First-principles data

At the r2SCAN+rVV10 level, In3SeF7 (P3m1) shows a shear modulus of 8.3 GPa, an E of 21.5 GPa, a Poisson's coefficient ν of 0.30, a ρ_calc of 4.05 g cm⁻³, a K of 10.6 GPa and a universal anisotropy index (5G_V/GR + KV/KR − 6) of 26.